Computed values

Mg3Sn2ZnO6 (space group Pm, #6), N_{O} center (next to 1 Mg and 3 Sn), 1/24 substitution by SevenNet-l3i5+D3(BJ) (machine-learned potential) -> ΔE_sub 3.32 eV
In5Ga3Te2Se6 (space group P1, #1), Bi_{Se} center (site 3 of 6), 1/12 substitution by r2SCAN+D4 -> ΔE_sub 2.19 eV